Calculated properties

the gas-phase ion-pair formation e⁻ + WF6(NMe3) → WF6⁻ + NMe3⁺ + e⁻ was studied in r²SCAN-D4//ωB97X-D3(BJ) (remark: not checked against measurements), where its 0 K thermochemical threshold energy equals 5.28 eV. the gas-phase dissociative electron attachment e⁻ + InH2Et → InHEt + H⁻ was studied in PBE0-D3(BJ)//ωB97X-D3(BJ) (remark: not checked against measurements), where its 0 K thermochemical threshold energy equals 2.29 eV. Within CCSD(T)//ωB97X-D3(BJ), the gas-phase dissociative electron attachment e⁻ + C2H5I → CH2I + CH3⁻ (parent molecule: iodoethane) (remark: not checked against measurements) is found to have a 0 K thermochemical threshold energy of 3.72 eV. Within ωB97M-V//ωB97X-D3(BJ), the gas-phase dissociative ionization e⁻ + ZrCl3Br → ZrCl3⁺ + Br + 2 e⁻ (remark: not checked against measurements) is found to have a 0 K thermochemical threshold energy of 11.98 eV.